| Crystal | Space group | Method | Result |
|---|---|---|---|
| MgNi2B2O6 | Pnnm, #58 | PBE+U | atomic volume 9.4 Å^3/atom |
| HfNbSe4 | P2/m, #10 | DFT-LDA | D(E) averaged from about 0.2 eV below to about 0.2 eV above EF 0.437 states/eV per atom |